Computed values

crystal	symmetry	system	theory	result
Zn8S5Se3	P3m1, no. 156	ε = +2% along [1-100], all other strain components zero	DFT (PBEsol)	reciprocal of the direction-averaged inverse hole effective mass 0.388 m₀; strain energy Es 2.629 meV per atom; applied uniaxial stress (σ > 0 for tension) 2.284 GPa
Co3RuSi8	C2/m, no. 12	at p = 20 GPa	DFT (PBE)	longest Ru bond length in the first coordination shell 2.399 Å; dilatation ΔV/V -8.761 %